Simulation summary

| compound | case | theory | remark | result |
|---|---|---|---|---|
| isolated neutral Al–Y atom pair | lowest-energy state found, ratio of the interatomic potential to the unscreened nuclear repulsion | scalar-relativistic r2SCAN | not checked against measurements | screening function at r = 1.8 Å 0.00108; screening function at r = 2 Å 0.000432; screening function at r = 2.2 Å -1.56e-05; screening function at r = 2.4 Å -0.000348 |
| an isolated pair of neutral Cl and Pt atoms | lowest electronic state found, the interaction energy over the bare nuclei's repulsion | scalar-relativistic r2SCAN | not checked against measurements | screening function at r = 0.3 Å 0.121; screening function at r = 0.35 Å 0.0949; screening function at r = 0.4 Å 0.0751; screening function at r = 0.45 Å 0.0597; screening function at r = 0.5 Å 0.0479; screening function at r = 0.6 Å 0.0320 |
| isolated neutral Ne–Pd atom pair | lowest-energy state found, ratio of the interatomic potential to the unscreened nuclear repulsion | scalar-relativistic r2SCAN | not checked against measurements | screening function at r = 0.5 Å 0.0686; screening function at r = 0.6 Å 0.0455; screening function at r = 0.7 Å 0.0311; screening function at r = 0.8 Å 0.0218; screening function at r = 0.9 Å 0.0155; screening function at r = 1 Å 0.0109 |
| isolated neutral Ne–Zr atom pair | lowest-energy state found, ratio of the interatomic potential to the unscreened nuclear repulsion | scalar-relativistic r2SCAN | not checked against measurements; r2SCAN's free Zr atom has a configuration that isn't the lowest in CCSD(T) | screening function at r = 1.4 Å 0.00320; screening function at r = 1.5 Å 0.00228; screening function at r = 1.6 Å 0.00161; screening function at r = 1.8 Å 0.000779; screening function at r = 2 Å 0.000379; screening function at r = 2.2 Å 0.000173 |
| isolated neutral Ne–Pb atom pair | lowest-energy state found, ratio of the interatomic potential to the unscreened nuclear repulsion | scalar-relativistic r2SCAN | not checked against measurements; lacks spin-orbit coupling, which matters here | screening function at r = 0.9 Å 0.0128; screening function at r = 1 Å 0.00924; screening function at r = 1.1 Å 0.00650; screening function at r = 1.2 Å 0.00453; screening function at r = 1.3 Å 0.00315; screening function at r = 1.4 Å 0.00219 |
| an isolated pair of neutral Ca and Kr atoms | lowest electronic state found, the interaction energy over the bare nuclei's repulsion | scalar-relativistic r2SCAN | not checked against measurements | screening function at r = 2 Å 0.000881; screening function at r = 2.2 Å 0.000495; screening function at r = 2.4 Å 0.000287; screening function at r = 2.6 Å 0.000177; screening function at r = 2.8 Å 0.000118; screening function at r = 3 Å 8.49e-05 |
| isolated neutral Pd–Ta atom pair | lowest-energy state found, ratio of the interatomic potential to the unscreened nuclear repulsion | scalar-relativistic r2SCAN | not checked against measurements; lacks spin-orbit coupling, which matters here | screening function at r = 1.1 Å 0.00318; screening function at r = 1.2 Å 0.00212; screening function at r = 1.3 Å 0.00138; screening function at r = 1.4 Å 0.000873; screening function at r = 1.5 Å 0.000524; screening function at r = 1.6 Å 0.000287 |
| isolated neutral W–Pt atom pair | lowest-energy state found, ratio of the interatomic potential to the unscreened nuclear repulsion | scalar-relativistic r2SCAN | not checked against measurements; lacks spin-orbit coupling, which matters here | screening function at r = 1.1 Å 0.00239; screening function at r = 1.2 Å 0.00158; screening function at r = 1.3 Å 0.00104; screening function at r = 1.4 Å 0.000664; screening function at r = 1.5 Å 0.000405; screening function at r = 1.6 Å 0.000226 |
| isolated neutral C–Cs atom pair | lowest-energy state found, ratio of the interatomic potential to the unscreened nuclear repulsion | scalar-relativistic r2SCAN | not checked against measurements | screening function at r = 1 Å 0.0146; screening function at r = 1.1 Å 0.0103; screening function at r = 1.2 Å 0.00708; screening function at r = 1.3 Å 0.00479; screening function at r = 1.4 Å 0.00318; screening function at r = 1.5 Å 0.00205 |
| an isolated pair of neutral Al and Ba atoms | lowest electronic state found, the interaction energy over the bare nuclei's repulsion | scalar-relativistic r2SCAN | not checked against measurements | screening function at r = 1.2 Å 0.00815; screening function at r = 1.3 Å 0.00629; screening function at r = 1.4 Å 0.00474; screening function at r = 1.5 Å 0.00354; screening function at r = 1.6 Å 0.00261; screening function at r = 1.8 Å 0.00138 |
| isolated neutral Cu–In atom pair | lowest-energy state found, ratio of the interatomic potential to the unscreened nuclear repulsion | scalar-relativistic r2SCAN | not checked against measurements | screening function at r = 0.3 Å 0.130; screening function at r = 0.35 Å 0.102; screening function at r = 0.4 Å 0.0810; screening function at r = 0.45 Å 0.0657; screening function at r = 0.5 Å 0.0522; screening function at r = 0.6 Å 0.0331 |
| isolated neutral Ca–La atom pair | lowest-energy state found, ratio of the interatomic potential to the unscreened nuclear repulsion | scalar-relativistic r2SCAN | not checked against measurements | screening function at r = 0.25 Å 0.173; screening function at r = 0.3 Å 0.133; screening function at r = 0.35 Å 0.105; screening function at r = 0.4 Å 0.0845; screening function at r = 0.45 Å 0.0693; screening function at r = 0.5 Å 0.0570 |
| isolated neutral H–Lu atom pair | lowest-energy state found, ratio of the interatomic potential to the unscreened nuclear repulsion | scalar-relativistic r2SCAN | not checked against measurements | screening function at r = 0.07 Å 0.536; screening function at r = 0.1 Å 0.437; screening function at r = 0.125 Å 0.375; screening function at r = 0.15 Å 0.324; screening function at r = 0.2 Å 0.243; screening function at r = 0.25 Å 0.183 |
| isolated neutral Mg–Ti atom pair | lowest-energy state found, ratio of the interatomic potential to the unscreened nuclear repulsion | scalar-relativistic r2SCAN | not checked against measurements | screening function at r = 0.45 Å 0.0965; screening function at r = 0.5 Å 0.0784; screening function at r = 0.6 Å 0.0542; screening function at r = 0.7 Å 0.0400 |
| an isolated pair of neutral Si and Au atoms | lowest electronic state found, the interaction energy over the bare nuclei's repulsion | scalar-relativistic r2SCAN | not checked against measurements | screening function at r = 2 Å -0.000366 |
| isolated neutral K–Cd atom pair | lowest-energy state found, ratio of the interatomic potential to the unscreened nuclear repulsion | scalar-relativistic r2SCAN | not checked against measurements | screening function at r = 0.25 Å 0.181; screening function at r = 0.3 Å 0.145; screening function at r = 0.35 Å 0.115; screening function at r = 0.4 Å 0.0917; screening function at r = 0.45 Å 0.0747; screening function at r = 0.5 Å 0.0618 |
| isolated neutral Na–Nb atom pair | lowest-energy state found, ratio of the interatomic potential to the unscreened nuclear repulsion | scalar-relativistic r2SCAN | not checked against measurements | screening function at r = 0.5 Å 0.0711; screening function at r = 0.6 Å 0.0473; screening function at r = 0.7 Å 0.0320; screening function at r = 0.8 Å 0.0227; screening function at r = 0.9 Å 0.0168; screening function at r = 1 Å 0.0128 |
| isolated neutral S–Pb atom pair | lowest-energy state found, ratio of the interatomic potential to the unscreened nuclear repulsion | scalar-relativistic r2SCAN | not checked against measurements; lacks spin-orbit coupling, which matters here | screening function at r = 1 Å 0.00819; screening function at r = 1.1 Å 0.00587; screening function at r = 1.2 Å 0.00420; screening function at r = 1.3 Å 0.00297; screening function at r = 1.4 Å 0.00202; screening function at r = 1.5 Å 0.00130 |
| isolated neutral Ge–Pd atom pair | lowest-energy state found, ratio of the interatomic potential to the unscreened nuclear repulsion | scalar-relativistic r2SCAN | not checked against measurements | screening function at r = 1.3 Å 0.00224; screening function at r = 1.4 Å 0.00141; screening function at r = 1.5 Å 0.000821; screening function at r = 1.6 Å 0.000415; screening function at r = 1.8 Å -5.5e-05; screening function at r = 2 Å -0.000260 |
| isolated neutral Kr–La atom pair | lowest-energy state found, ratio of the interatomic potential to the unscreened nuclear repulsion | scalar-relativistic r2SCAN | not checked against measurements; r2SCAN's free La atom has a configuration that isn't the lowest in CCSD(T) | screening function at r = 3 Å 1.9e-05; screening function at r = 3.25 Å 6.42e-06; screening function at r = 3.5 Å 1.66e-06 |
| isolated neutral Co–Re atom pair | lowest-energy state found, ratio of the interatomic potential to the unscreened nuclear repulsion | scalar-relativistic r2SCAN | not checked against measurements | screening function at r = 0.7 Å 0.0170; screening function at r = 0.8 Å 0.0108; screening function at r = 0.9 Å 0.00696 |
| isolated neutral Si–Rb atom pair | lowest-energy state found, ratio of the interatomic potential to the unscreened nuclear repulsion | scalar-relativistic r2SCAN | not checked against measurements | screening function at r = 1.8 Å 0.00133; screening function at r = 2 Å 0.000695; screening function at r = 2.2 Å 0.000306; screening function at r = 2.4 Å -0.000100; screening function at r = 2.6 Å -0.000389 |
| an isolated pair of neutral Y and Re atoms | lowest electronic state found, the interaction energy over the bare nuclei's repulsion | scalar-relativistic r2SCAN | not checked against measurements; lacks spin-orbit coupling, which matters here | screening function at r = 1.1 Å 0.00354; screening function at r = 1.2 Å 0.00236; screening function at r = 1.3 Å 0.00155; screening function at r = 1.4 Å 0.000986; screening function at r = 1.5 Å 0.000598; screening function at r = 1.6 Å 0.000340 |
| isolated neutral Ar–Xe atom pair | lowest-energy state found, ratio of the interatomic potential to the unscreened nuclear repulsion | scalar-relativistic r2SCAN | this method missed its lab check on noble gases' repulsion below 80 eV | screening function at r = 3.25 Å 3.3e-05; screening function at r = 3.5 Å 1.15e-05; screening function at r = 3.75 Å 2.28e-06 |